[DFT-LDA] C14H8N2Se3 (Pca21), at 8 GPa: mean electron mass = 1.83 m_e
[DD-r2SCANH] C4HN5 (P21/c), +1.6% biaxial strain parallel to (010): computed smallest direct gap = 7.003 eV
[BEEF-vdW] Nb3W3Mo2 (Cmm2), +3% uniaxial strain along [100]: computed band gap = 0.0 eV
[B1WC] In5Sb3S3 (Pmm2), keeping the In5As3S3 lattice (remark: doubtful): computed smallest direct gap = 0.332 eV
[TPSS] Ba2Pt2Au2BiAsSn2 (Pm) (remark: doubtful: it includes the strain energy of another functional's geometry): energy of formation = -0.7 eV/atom
[r2SCAN meta-GGA] FePd3Ag (Cmcm): density of states within about 0.2 eV of the Fermi level = 0.480 states/eV per atom, spin polarisation near the Fermi level = -50.61 %, largest spin moment on one atom = 3.463 μB
[MACE-MPA-0 (machine-learned potential)] PtPdCo3 (Imm2): bulk modulus = 199 GPa
[rev-vdW-DF2] Pb2SnS3 (Amm2) (remark: doubtful): hole mass (harmonic mean over directions) = 0.422 m_e